At the HSE06-D3(BJ)//r²SCAN+rVV10 level, the reaction [C5H7O2]* + MoOCl4 → Cl* + [C5H7O2]MoOCl3* at a full inhibitor layer of acetylacetone (enol) (bound by Hacac + OH* → C5H7O2* + H2O; 3.6 per nm²) on amorphous Al2O3 with 7.2 OH/nm² (1.11 nm² cell) (remark: not checked against measurements; a higher saddle may lie on the way; an unconfirmed saddle; one patch of a glass that a learned potential made; the adsorbed precursor is ionized, so this holds only at about one per cell; the slab has a lower form) shows an ETS − EIS, with the adsorbed state as initial state (IS) of 3.23 eV. According to rev-vdW-DF2//r²SCAN+rVV10, the reaction Si2H6(g) → Si2H5* + H* (dissociative adsorption) at the two atoms of one dimer (bare Si and bare Si) on 2×1-reconstructed clean Si(001) surface at +1.5% biaxial in-plane strain (2.44 nm² cell) (remark: r2SCAN+rVV10 missed its lab check on barriers) has a surface reaction barrier from the adsorbed reactant, E_act of 0.26 eV, a saddle-point energy relative to the separated reactants of -0.36 eV, a reverse activation barrier Ea(rev) of 1.97 eV and an overall barrier height, largest energy difference between any state and a later, higher one of 0.26 eV. At the r²SCAN+rVV10 level, the reaction WCl5 → WCl4* + Cl* on amorphous HfO2 with 6.7 OH/nm² (1.19 nm² cell) (remark: this method missed its lab check on barriers; a higher saddle may lie on the way; includes a rearrangement of the surface; one patch of a glass that a learned potential made; other bonds change too) shows an ETS − EIS, with the adsorbed state as initial state (IS) of 0.38 eV. According to rev-vdW-DF2//r²SCAN+rVV10, the reaction O-SiMe3* + AlCl3 → O-AlCl2* + SiMe3Cl (inhibitor's displacement; following O-H* + SiMe3(NMe2) → O-SiMe3* + HNMe2; the grafted Si is bonded to one O of the surface) on low-cristobalite SiO2(101) with 4.9 single silanol groups per square nanometre (1.63 nm² cell) (remark: not checked against measurements; a higher saddle may lie on the way; other bonds change too) has a surface reaction barrier from the adsorbed reactant, E_act of 1.22 eV, a saddle-point energy relative to the separated reactants of -0.23 eV, an Eb,rev referenced to the adsorbed products of 1.09 eV and an overall energy barrier including desorption (largest rise from any state to a later one) of 1.22 eV.